DFT results

otherwise H-saturated Si(110) surface, band of the Si-C stretch of CH3 bonded to Si (mixed with the wag of SiH2 bonded to C and Ge; one mode per cell) at the reacting site after the step SiH3CH3(g) → SiH2CH3* + H* (at two bonded surface atoms (bare Ge and bare Ge)), 1.3 nm² supercell
functional: rev-vdW-DF2
remark: the product may have lower forms
mean internuclear distance r of the bonds taking part in the stretch: 1.884 Å

OH-terminated α-cristobalite SiO2(101) with 4.9 single Si-OH groups per nm², band of the bend of OH bonded to Si (the 2nd highest in wavenumber of 4 such; one mode per cell) at the reacting site after the step O-Ru(C5H5)* + HCOOH → O-Ru(O2CH)* + CpH (earlier: RuCp2 binds at O-H and loses Cp as CpH), 1.6 nm² supercell
functional: r²SCAN+rVV10
remark: not checked against measurements; the product may have lower forms
absolute IR intensity A per cell (E-field perpendicular to the surface): 23 km/mol

shorted metal-ferroelectric-metal structure of Pca2_1 HfO2(111) with Ru(0001) as top and bottom electrodes, 6 cation planes thick, hcp Ru strained to fit the film, abrupt single-domain model, polarization counted from cubic fluorite, with 1/2 F added for each outermost cation at its top interface, polarized away from the top interface
functional: HSE06 band edges on the r²SCAN+rVV10 line-up
remark: this method missed its lab check
conduction-band offset from the electrode Fermi level (P away from the interface): 3.01 eV
electron injection barrier at the electrode to which the polarization points: 2.79 eV
Φp (P pointing away from the interface): 3.09 eV
Schottky barrier for holes ΦBp (P toward the contact): 3.32 eV

(Ga, V)-codoped t-ZrO2 (P42/nmc) with dopants on 9.38% and 9.38% of cation sites, respectively, 0 GPa, Zr26Ga3V3O64 quasirandom supercell, single configuration
functional: r²SCAN+rVV10
remark: not checked against measurements; the tetragonal cell is distorted, and is tetragonal only on average
min(apc, bpc, cpc): 5.039 Å
pseudocubic lattice parameter bpc, with apc ≤ bpc ≤ cpc: 5.053 Å
largest of the three pseudocubic cell lengths: 5.268 Å